Simulation summary

| Crystal | System | Functional | Average Bader charge of Al [e] | Average Bader charge of Mg [e] | Average Bader charge of Zr [e] | Average Bader charge of N [e] |
|---|---|---|---|---|---|---|
| (Mg, Zr) co-doped layered hexagonal AlN with 8.33% Mg and 8.33% Zr on the cation sites, layers held flat | in-plane lattice fixed to that of wurtzite (0001) at -1% biaxial strain, one Al40Mg4Zr4N48 special quasirandom structure | r²SCAN+rVV10 | 2.52 | 1.70 | 2.29 | -2.43 |